[PBEsol on r2SCAN+rVV10 geometries] a free-standing (100) film of 6 cation layers cut from polar orthorhombic (Pca21) ZrO2, polar axis c, 1×2 cell, bare, doped with 1 Sn for Zr per 51 Å² cell, dopants in the middle layers (remark: not checked against measurements; the doped film is only metastable): solution energy (taking up rutile SnO2 and giving off monoclinic ZrO2) = 0.251 eV per Sn, magnitude of the doping-induced change in the vacuum-level step = 0.19 eV